{"formula": "monoclinic HfO2(-111) hydroxylated to 2.3 bridged and 2.3 terminal OH groups/nm²", "case": "O atom (in C7H12NOZr; bonded to H and Zr, and to Hf of the surface) of the adsorbed product of the step O-Zr(C5H5)(NMe2)2* + H2O → O-Zr(C5H5)(NMe2)(OH)* + HNMe2 (earlier: ZrCp(NMe2)3 binds at O-H and loses NMe2 as HNMe2), coverage 0.76 per nm²", "xc": "HSE06 ΔSCF on r²SCAN+rVV10 geometries", "remark": "not checked against measurements; the product may have lower forms", "core-level O 1s binding-energy shift (relative to O bonded to 2 H in gaseous H2O) [eV]": -2.71}